First-principles data

G0W0@ωB97X-D3(BJ)//ωB97X-D3(BJ) run on gaseous TeCl(NMe2), name: chloro(dimethylamido)tellurium (remark: not checked against measurements) finished: BE of occupied level 14 (levels counted from the highest, degeneracies grouped) = 24.7 eV, BE of occupied level 15 (levels counted from the highest, degeneracies grouped) = 28.2 eV
G0W0@ωB97X-D3(BJ)//ωB97X-D3(BJ) run on gaseous SnCl3(O2CH), name: trichloro(formato)tin (remark: not checked against measurements) finished: BE of occupied level 14 (levels counted from the highest, degeneracies grouped) = 21.9 eV, BE of occupied level 15 (levels counted from the highest, degeneracies grouped) = 25.2 eV, BE of occupied level 16 (levels counted from the highest, degeneracies grouped) = 25.9 eV, BE of occupied level 17 (levels counted from the highest, degeneracies grouped) = 31.9 eV, BE of occupied level 18 (levels counted from the highest, degeneracies grouped) = 35.1 eV
G0W0@ωB97X-D3(BJ)//ωB97X-D3(BJ) run on gaseous PH2(OSiMe3), name: (trimethylsiloxy)phosphine (remark: not checked against measurements) finished: BE of occupied level 14 (levels counted from the highest, degeneracies grouped) = 20.4 eV, BE of occupied level 15 (levels counted from the highest, degeneracies grouped) = 22.3 eV, BE of occupied level 16 (levels counted from the highest, degeneracies grouped) = 23.2 eV, BE of occupied level 17 (levels counted from the highest, degeneracies grouped) = 30.9 eV
G0W0@ωB97X-D3(BJ)//ωB97X-D3(BJ) run on gaseous SnCl3(OAc), name: (acetato)trichlorotin (remark: not checked against measurements) finished: BE of occupied level 14 (levels counted from the highest, degeneracies grouped) = 17.7 eV, BE of occupied level 15 (levels counted from the highest, degeneracies grouped) = 19.9 eV, BE of occupied level 16 (levels counted from the highest, degeneracies grouped) = 25.0 eV, BE of occupied level 17 (levels counted from the highest, degeneracies grouped) = 25.3 eV, BE of occupied level 18 (levels counted from the highest, degeneracies grouped) = 25.7 eV, BE of occupied level 19 (levels counted from the highest, degeneracies grouped) = 31.5 eV
G0W0@ωB97X-D3(BJ)//ωB97X-D3(BJ) run on gaseous BiPh3, name: triphenylbismuth (remark: not checked against measurements) finished: BE of occupied level 14 (levels counted from the highest, degeneracies grouped) = 16.9 eV, BE of occupied level 15 (levels counted from the highest, degeneracies grouped) = 18.0 eV, BE of occupied level 16 (levels counted from the highest, degeneracies grouped) = 19.2 eV, BE of occupied level 17 (levels counted from the highest, degeneracies grouped) = 19.4 eV, BE of occupied level 18 (levels counted from the highest, degeneracies grouped) = 19.6 eV, BE of occupied level 19 (levels counted from the highest, degeneracies grouped) = 23.2 eV
G0W0@ωB97X-D3(BJ)//ωB97X-D3(BJ) run on gaseous InCpCl2, name: dichloro(cyclopentadienyl)indium (remark: not checked against measurements) finished: BE of occupied level 14 (levels counted from the highest, degeneracies grouped) = 25.5 eV, BE of occupied level 15 (levels counted from the highest, degeneracies grouped) = 25.5 eV, BE of occupied level 16 (levels counted from the highest, degeneracies grouped) = 25.9 eV, BE of occupied level 17 (levels counted from the highest, degeneracies grouped) = 27.4 eV